Simulation summary

[HSE06] O vacancy near the interface of SiO2 on Si-strained Si0.5Ge0.5(001), at a depth of 2.1 Å in amorphous SiO2 from interface 2, 2-fold coordinated by Si (remark: one site in one model; one charge is only metastable; the defect moves or rebonds away from this site; this method missed its lab check; includes rebonding): ε_vert(+1→0) − E_VBM(Si0.5Ge0.5) = 0.41 eV, lattice relaxation energy following the vertical +1 → 0 transition = 1.99 eV, mass-weighted distortion ΔQ (+1/0) = 12.9 amu^½ Å